{"compound": "V5Ga2C3", "space_group": "No. 166", "method": "anisotropic Eliashberg theory in r²SCAN", "anisotropic Migdal–Eliashberg critical temperature Tc (r²SCAN, SOC-corrected where applicable) [K]": 0.0}
{"compound": "Nb5Si3(114)", "space_group": "No. 140", "method": "r2SCAN", "surface energy per unit area [J/m2]": 2.56}
{"compound": "AgMg2InTe4", "space_group": "No. 121", "method": "r²SCAN+rVV10", "κL along the highest-κ direction at 300 K (r2SCAN, BTE) [W/m-K]": 2.53, "increase in lattice thermal conductivity on isotopic purification at 300 K (dispersion-corrected r2SCAN) [%]": 1.2}
{"compound": "B20 RhSi(201)", "method": "r2SCAN", "vacuum work function [eV]": 4.89}
{"compound": "15R-ZnS", "space_group": "R3m", "observed": "ZnS (F-43m): thermal conductivity 27 W/(m K) (m-ZnS grade)", "method": "Boltzmann equation in r²SCAN+rVV10", "Wigner coherence term as a fraction of the total lattice thermal conductivity at 300 K (r2SCAN, Boltzmann transport) [%]": 1.00, "lattice thermal conductivity anisotropy ratio κ_max/κ_min at 300 K (BTE, r2SCAN)": 1.01, "minimum over directions of the lattice thermal conductivity κl at 300 K from r2SCAN Boltzmann transport [W/m-K]": 34.39, "mean relative spectral width of the phonon modes at 300 K from Boltzmann transport theory at the r²SCAN level [%]": 1.60, "isotropically averaged lattice contribution to the thermal conductivity at 300 K (vdW-corrected r2SCAN) [W/m-K]": 34.7}
{"compound": "BaMg5P4", "space_group": "No. 164", "method": "TASK", "calculated band-gap energy [eV]": 1.85}
{"compound": "Ti2GeO6", "space_group": "No. 162", "method": "r2SCAN", "average volume per atom [Å3/atom]": 9.8}
{"compound": "Fe5Sn(01-12)", "space_group": "No. 164", "method": "r²SCAN+rVV10", "surface energy per unit area [J/m2]": 2.12}
{"compound": "monoclinic Y2O3", "space_group": "No. 12", "method": "r2SCAN", "net spin moment [Bohr magnetons per atom]": 0.00}
{"compound": "Sc2Sn5", "space_group": "No. 59", "method": "PBEsol", "modulus of rigidity [GPa]": 39, "elastic modulus (E) [GPa]": 99}
{"compound": "CsEr2Cu3Se5", "space_group": "No. 63", "method": "HSE06", "remark": "4f levels left out", "calculated minimum direct energy gap [eV]": 2.23, "calculated Eg (with SOC) [eV]": 2.06}
{"compound": "Ga4Sb3As", "space_group": "P-43m", "system": "temperature: 900, bands: hse06, carriers: electrons, doping: 19", "method": "strained cells' levels (r²SCAN, without spin-orbit coupling)", "conduction-band deformation potential [eV]": 7.1}